At the r2SCAN level, TaPd4Au3 (C2/m) shows a number of electrons in occupied 5d states per Ta atom of 3.7, an occupied Ta 5d band center relative to the Fermi level of -3.43 eV, a number of electrons in occupied 4d states per Pd atom of 9.3, an occupied Pd 4d band center relative to the Fermi level of -3.02 eV, a number of electrons in occupied 5d states per Au atom of 9.7 and an occupied Au 5d band center relative to the Fermi level of -4.68 eV.

According to r2SCAN, ZrSnSi2O7 (C2) has a number of electrons in occupied 3p states per Si atom of 0.9, a centroid of the occupied Si 3p PDOS (E_VBM = 0) of -5.78 eV, a number of electrons in occupied 2p states per O atom of 5.1 and a centroid of the occupied O 2p PDOS (E_VBM = 0) of -4.10 eV.

According to r2SCAN, CaMgCuAl (C2/m) has a number of electrons in occupied 3d states per Cu atom of 9.8, an occupied Cu 3d band center relative to the Fermi level of -3.31 eV, a number of electrons in occupied 3p states per Al atom of 3.0 and an occupied Al 3p band center relative to the Fermi level of -2.38 eV.

At the r2SCAN+rVV10 level, C11H11Cl2N3O3 (P-1) shows a number of electrons in occupied 2p states per N atom of 3.3, a centroid of the occupied N 2p PDOS (E_VBM = 0) of -5.73 eV, a number of electrons in occupied 3p states per Cl atom of 5.0 and a centroid of the occupied Cl 3p PDOS (E_VBM = 0) of -3.62 eV.

According to r2SCAN, Ca2InGa2 (C2/m) has a number of electrons in occupied 4p states per Ga atom of 2.8 and an occupied Ga 4p band center relative to the Fermi level of -2.03 eV.

At the r2SCAN level, YCu6Al5 (Fddd) shows a number of electrons in occupied 4d states per Y atom of 2.4, an occupied Y 4d band center relative to the Fermi level of -2.51 eV, a number of electrons in occupied 3d states per Cu atom of 9.7, an occupied Cu 3d band center relative to the Fermi level of -3.81 eV, a number of electrons in occupied 3p states per Al atom of 2.6 and an occupied Al 3p band center relative to the Fermi level of -3.81 eV.

At the r2SCAN level, Zr5Pb3Te (P63/mcm) shows a number of electrons in occupied 4d states per Zr atom of 3.1, an occupied Zr 4d band center relative to the Fermi level of -1.90 eV, a number of electrons in occupied 6s states per Pb atom of 1.5, an occupied Pb 6s band center relative to the Fermi level of -9.37 eV, a number of electrons in occupied 6p states per Pb atom of 3.0 and an occupied Pb 6p band center relative to the Fermi level of -2.70 eV.

At the r2SCAN level, ZnSbAsO6 (P-31c) shows a number of electrons in occupied 4s states per As atom of 0.7, a centroid of the occupied As 4s PDOS (E_VBM = 0) of -9.49 eV, a number of electrons in occupied 4p states per As atom of 1.1, a centroid of the occupied As 4p PDOS (E_VBM = 0) of -5.34 eV, a number of electrons in occupied 2p states per O atom of 5.0 and a centroid of the occupied O 2p PDOS (E_VBM = 0) of -2.62 eV.

At the r2SCAN level, Sc4Zr2N3S3 (C2/c) shows a number of electrons in occupied 3p states per S atom of 4.7 and an occupied S 3p band center relative to the Fermi level of -4.83 eV.

According to r2SCAN, TlCu7S4 (P4/n) has a number of electrons in occupied 6s states per Tl atom of 1.9, a centroid of the occupied Tl 6s PDOS (E_VBM = 0) of -5.30 eV, a number of electrons in occupied 6p states per Tl atom of 1.0, a number of electrons in occupied 3d states per Cu atom of 9.8, a centroid of the occupied Cu 3d PDOS (E_VBM = 0) of -2.57 eV and a number of electrons in occupied 3p states per S atom of 4.9.

According to r2SCAN, La5Ir2Au (I4/mcm) has a number of electrons in occupied 5d states per La atom of 2.2, an occupied La 5d band center relative to the Fermi level of -2.06 eV, a number of electrons in occupied 4f states per La atom of 0.2, an occupied La 4f band center relative to the Fermi level of -1.91 eV, a number of electrons in occupied 5d states per Ir atom of 7.9 and an occupied Ir 5d band center relative to the Fermi level of -2.73 eV.

According to r2SCAN+rVV10, PuB2O6 (C2) has a number of electrons in occupied 6d states per Pu atom of 1.5, a centroid of the occupied Pu 6d PDOS (E_VBM = 0) of -3.58 eV, a number of electrons in occupied 5f states per Pu atom of 4.8, a centroid of the occupied Pu 5f PDOS (E_VBM = 0) of -1.55 eV, a number of electrons in occupied 2p states per B atom of 1.1 and a centroid of the occupied B 2p PDOS (E_VBM = 0) of -5.15 eV.

At the r2SCAN level, Zr2Zn2Ga (Cmmm) shows a number of electrons in occupied 4d states per Zr atom of 3.4, an occupied Zr 4d band center relative to the Fermi level of -1.69 eV, a number of electrons in occupied 3d states per Zn atom of 9.9, an occupied Zn 3d band center relative to the Fermi level of -7.32 eV, a number of electrons in occupied 4s states per Ga atom of 1.2 and an occupied Ga 4s band center relative to the Fermi level of -6.60 eV.

According to r2SCAN, Sc4Pt5In (P4/mmm) has a number of electrons in occupied 3d states per Sc atom of 1.8, an occupied Sc 3d band center relative to the Fermi level of -3.09 eV, a number of electrons in occupied 5d states per Pt atom of 9.0, an occupied Pt 5d band center relative to the Fermi level of -3.70 eV, a number of electrons in occupied 5s states per In atom of 1.1 and an occupied In 5s band center relative to the Fermi level of -6.52 eV.

At the r2SCAN+U level, Co2Fe3Sn(PO4)6 (P1) shows a number of electrons in occupied 3d states per Co atom of 7.0, an occupied Co 3d band center relative to the Fermi level of -3.25 eV, a number of electrons in occupied 3d states per Fe atom of 5.6, an occupied Fe 3d band center relative to the Fermi level of -5.63 eV, a number of electrons in occupied 5s states per Sn atom of 0.6 and an occupied Sn 5s band center relative to the Fermi level of -8.60 eV.

At the r2SCAN level, Ba2Au7Ga2 (C2/m) shows a number of electrons in occupied 5p states per Ba atom of 6.0, an occupied Ba 5p band center relative to the Fermi level of -13.93 eV, a number of electrons in occupied 5d states per Au atom of 9.7, an occupied Au 5d band center relative to the Fermi level of -4.47 eV, a number of electrons in occupied 4s states per Ga atom of 1.4 and an occupied Ga 4s band center relative to the Fermi level of -6.74 eV.

At the r2SCAN level, TaMo3 (Immm) shows a number of electrons in occupied 5d states per Ta atom of 3.9, an occupied Ta 5d band center relative to the Fermi level of -2.50 eV, a number of electrons in occupied 4d states per Mo atom of 5.2 and an occupied Mo 4d band center relative to the Fermi level of -2.59 eV.

According to r2SCAN+rVV10, C12H12Cl2CuN2O10 (P-1) has a number of electrons in occupied 2p states per N atom of 3.6, a centroid of the occupied N 2p PDOS (E_VBM = 0) of -4.92 eV, a number of electrons in occupied 1s states per H atom of 0.6, a centroid of the occupied H 1s PDOS (E_VBM = 0) of -6.21 eV, a number of electrons in occupied 3d states per Cu atom of 9.2 and a centroid of the occupied Cu 3d PDOS (E_VBM = 0) of -1.86 eV.

At the r2SCAN level, V4MnRu3 (P4/mmm) shows a number of electrons in occupied 3d states per V atom of 3.8, an occupied V 3d band center relative to the Fermi level of -2.57 eV, a number of electrons in occupied 3d states per Mn atom of 5.8, an occupied Mn 3d band center relative to the Fermi level of -2.66 eV, a number of electrons in occupied 4d states per Ru atom of 7.3 and an occupied Ru 4d band center relative to the Fermi level of -3.53 eV.

At the r2SCAN level, Nb4SnC2S (P-6m2) shows a number of electrons in occupied 4d states per Nb atom of 4.1, an occupied Nb 4d band center relative to the Fermi level of -3.74 eV, a number of electrons in occupied 5s states per Sn atom of 1.4, an occupied Sn 5s band center relative to the Fermi level of -8.01 eV, a number of electrons in occupied 5p states per Sn atom of 2.7 and an occupied Sn 5p band center relative to the Fermi level of -3.61 eV.

At the r2SCAN level, Nb12PtSn3 (Pmmm) shows a number of electrons in occupied 4d states per Nb atom of 4.3, an occupied Nb 4d band center relative to the Fermi level of -1.99 eV, a number of electrons in occupied 5d states per Pt atom of 8.7, an occupied Pt 5d band center relative to the Fermi level of -4.34 eV, a number of electrons in occupied 5s states per Sn atom of 1.2 and an occupied Sn 5s band center relative to the Fermi level of -8.50 eV.

According to r2SCAN, Sr2Al3 (Fdd2) has a number of electrons in occupied 3p states per Al atom of 2.6 and an occupied Al 3p band center relative to the Fermi level of -2.07 eV.

According to r2SCAN, BaSn2O3 (C2/c) has a number of electrons in occupied 2p states per O atom of 5.1 and a centroid of the occupied O 2p PDOS (E_VBM = 0) of -3.47 eV.

At the r2SCAN level, Ir2AuGa2 (P4/mbm) shows a number of electrons in occupied 5d states per Ir atom of 8.1, an occupied Ir 5d band center relative to the Fermi level of -2.72 eV, a number of electrons in occupied 5d states per Au atom of 9.6, an occupied Au 5d band center relative to the Fermi level of -4.20 eV, a number of electrons in occupied 4s states per Ga atom of 1.1 and an occupied Ga 4s band center relative to the Fermi level of -7.36 eV.